| formula | case | theory | remark | ruthenium 3d5/2 core-electron binding energy shift (ΔCEBE) from the same level in the substrate [eV] | Ru 3d5/2 CLS in the initial-state approximation, relative to the substrate peak [eV] | Ru 3d5/2 core-level shift from the substrate line (final-state part only) [eV] |
|---|---|---|---|---|---|---|
| bare, unpassivated (110) RuAl | Ru atom (bonded to 6 C, and to 2 Al and 2 Ru of the surface) of intact adsorbed (2,4-dimethylpentadienyl)(ethylcyclopentadienyl)ruthenium, adsorbate coverage of 1.00 per nm² | r2SCAN ΔSCF on r2SCAN+rVV10 geometries | its lab check passed, but had no case like this; partly dissociated, with a bond stretched by over 18%; less sure for a transition metal in a compound | 0.88 | 0.67 | 0.21 |